DyO(NO3) (space group Pcca) by r2SCANh => mean atomic volume 11.6 Å^3/atom